Computed values

Compound, System, Theory, Remark, Result
"Hf0.5Zr0.5O2 in the polar orthorhombic Pca2_1 structure with La replacing 12.5% and Ti replacing 6.25% of the cations, charge-balanced by vacancies on 3.12% of the O sites", "mechanically free, single Hf13Zr13La4Ti2O62 SQS, monodomain, long axis as 1, polarization as 3, sign of P taken from the fluorite reference", r2SCAN, not checked against measurements, piezoelectric charge coefficient (d31) -0.3 pm/V; piezoelectric charge coefficient (d32) -1.3 pm/V; piezoelectric charge coefficient (d15) 2.1 pm/V; piezoelectric charge coefficient (d24) 12.3 pm/V
the aqueous cleavage of the Si-O bond of Si(CH3)2-O in the ring Si(CH3)2O(SiH2O) (a cluster model of a low-k organosilicate) by F⁻, "3 further explicit waters, etchant at 1 mol/L, associative path", r2SCAN-D4/SMD//B3LYP-D4, this method missed its lab check, Gibbs free energy barrier at 25 °C (largest rise from the reactants or any preceding minimum) 32.9 kJ mol⁻¹; decadic logarithm of the Eyring–Polanyi rate per bond in s⁻¹ at 25 °C with etchant at 1 mol dm⁻³ 7.0